First-principles data

Compound	Space group	Functional	Volume [Å³ per atom]
CoNSr	P4/mmm, tetragonal	r²SCAN	17
arsenopyrite-type rhodium diphosphide	P2_1/c, monoclinic	r²SCAN	15